Q: What does PBEsol give for MgGa2Se2Te2 in P1?
A: The volume is 28.2 Å³/atom.

Task: estimate the PBEsol result for CuCoAl in P-62m.
Answer: volume 11.8 Å³/atom

Task: estimate the mBEEF result for K2PbSnGeSe4 in Cm.
Answer: volume 30.2 Å³/atom

Q: What does r²SCAN give for tetragonal Cu₂NNa in #123?
A: The volume is 16.8 Å³/atom.